At the r2SCAN molecular dynamics level, one impact of a neutral 25 eV Ar atom on reconstructed clean m-HfO2(001) surface (normal-incidence trajectory, lateral offset 1.65 Å from O (0.1 Å below top) and 1.17 Å from O (1.7 Å below top), T = 0 K, depths from the top host atom (positive into the slab)) (remark: one trajectory, not a mean) shows an instantaneous penetration depth of the projectile at 1.2 fs of -2.87 angstrom, an instantaneous penetration depth of the projectile at 7.1 fs of -2.22 angstrom, an instantaneous penetration depth of the projectile at 13 fs of -1.57 angstrom, an instantaneous penetration depth of the projectile at 19 fs of -0.94 angstrom, an instantaneous penetration depth of the projectile at 25.2 fs of -0.32 angstrom and an instantaneous penetration depth of the projectile at 31.8 fs of 0.27 angstrom.
At the r2SCAN molecular dynamics level, one impact of a neutral 50 eV Ar atom on Si(100)-(2×1) surface with all dimers doubly occupied by Br (one per dimer atom) (55° off-normal incidence, trajectory 1.80 Å from Br sitting 2.1 Å above the top and 1.84 Å from Br sitting 2.1 Å above the top, 0 K substrate, depths referenced to the uppermost host atom, positive downward, negative above it) (remark: one trajectory, not a mean) shows an instantaneous penetration depth of the projectile at 304.5 fs of -6.05 angstrom.
According to r2SCAN molecular dynamics, one impact of a neutral 25 eV Ar atom on Mo(110) surface with θ_O = 0.5 ML in threefold hollow sites and (2×1) order (θi = 0°, aim point 0.1 Å off the centre of the largest gap between the top atoms, impact parameters 1.57 Å to Mo (0.1 Å below the top) and 1.60 Å to Mo (0.1 Å below the top), T = 0 K, depth zero at the host's topmost atom and positive inward) (remark: one trajectory, not a mean) has an instantaneous penetration depth of the projectile at 1.2 fs of -3.84 angstrom, an instantaneous penetration depth of the projectile at 7.1 fs of -3.19 angstrom, an instantaneous penetration depth of the projectile at 13 fs of -2.54 angstrom, an instantaneous penetration depth of the projectile at 19.1 fs of -1.89 angstrom, an instantaneous penetration depth of the projectile at 25.4 fs of -1.25 angstrom and an instantaneous penetration depth of the projectile at 31.5 fs of -0.74 angstrom.
According to r2SCAN molecular dynamics, one impact of a neutral 25 eV Ar atom on clean (100)-oriented copper surface (launched straight down at a 0 K slab, toward a spot 0.1 Å from the highest Cu atom, on a line 0.10 Å from a top Cu and 1.69 Å from another Cu 1.8 Å below the top, depths counted down from the highest host atom, negative values lying above it) (remark: one trajectory, not a mean) has an instantaneous penetration depth of the projectile at 1.2 fs of -3.97 angstrom, an instantaneous penetration depth of the projectile at 7.1 fs of -3.32 angstrom, an instantaneous penetration depth of the projectile at 13 fs of -2.67 angstrom, an instantaneous penetration depth of the projectile at 19 fs of -2.02 angstrom, an instantaneous penetration depth of the projectile at 25.5 fs of -1.39 angstrom and an instantaneous penetration depth of the projectile at 27 fs of -1.29 angstrom.